Computed values

formula & space group & method & result \\
\hline
Ca$_{3}$Rh$_{8}$In & R3m & r2SCAN meta-GGA & average Bader volume per Ca atom 12.3 Å^3; average Bader volume per Rh atom 18.9 Å^3; average Bader volume per In atom 18.2 Å^3 \\
KGe$_{3}$SbO$_{9}$ & P$\bar{6}$c2 & r2SCAN meta-GGA & average Bader volume per K atom 21.5 Å^3; average Bader volume per Ge atom 7.9 Å^3; average Bader volume per Sb atom 8.6 Å^3; average Bader volume per O atom 16.7 Å^3 \\
Mg$_{2}$Ni$_{2}$Ga & Immm & r2SCAN meta-GGA & average Bader volume per Mg atom 6.2 Å^3; average Bader volume per Ni atom 21.7 Å^3; average Bader volume per Ga atom 19.5 Å^3 \\
MgPd$_{7}$Sb$_{2}$ & I4/mmm & r2SCAN meta-GGA & average Bader volume per Mg atom 5.5 Å^3; average Bader volume per Pd atom 19.0 Å^3; average Bader volume per Sb atom 18.8 Å^3 \\
AgAuSe & P2$_{1}$ & r²SCAN+rVV10 & average Bader volume per Ag atom 19.2 Å^3; average Bader volume per Au atom 23.7 Å^3; average Bader volume per Se atom 25.0 Å^3 \\
ScRhPt6 & No. 123 & r2SCAN meta-GGA & average Bader volume per Sc atom 9.0 Å^3; average Bader volume per Rh atom 13.6 Å^3; average Bader volume per Pt atom 16.8 Å^3 \\
LaPdP & P-6m2 & r2SCAN meta-GGA & average Bader volume per La atom 20.9 Å^3; average Bader volume per Pd atom 20.8 Å^3; average Bader volume per P atom 21.8 Å^3 \\
Au$_{2}$BiP$_{2}$ & Cmcm & r2SCAN meta-GGA & average Bader volume per Au atom 23.3 Å^3; average Bader volume per Bi atom 26.7 Å^3; average Bader volume per P atom 16.2 Å^3 \\